DFT results

LDA predicts that TiO₂:Mg (rutile, 1 Mg_Ti + 1 V_O in 8 f.u.) (coherent (110) epitaxy on MoO₂, most stable of the configurations tested, P1, ideal rutile setting with a ≤ b) (remark: not checked against measurements; for one orientation of the dopants; the cell is polar, so this may be a frozen ferroelectric's response; undoped rutile TiO2 comes out much too soft; includes local shifts around the defects) has a P_ionic from formal oxidation states of 13.5 μC cm⁻².
LDA predicts that perovskite SrTiO3 with 1 Ba for Sr in 4 formula units ((001) film at -2% biaxial strain, space group Cmm2, pseudocubic axes a ≤ b) (remark: not checked against measurements; for one orientation of the dopants; the cell is polar, so this may be a frozen ferroelectric's response; omits the quantum motion that keeps real SrTiO3 non-polar; includes local shifts around the defects) has a P_ionic from formal oxidation states of 17.3 μC cm⁻².
r2SCAN+rVV10 predicts that the perovskite polymorph of SrTiO₃ ((110) film clamped to the lattice of SrIrO3, space group Cc, pseudocubic axes a ≤ b) (remark: not checked against measurements; the cell is polar, so this may be a frozen ferroelectric's response; its symmetry isn't settled; omits the quantum motion that keeps real SrTiO3 non-polar) has a P_ionic from formal oxidation states of 14.3 μC cm⁻².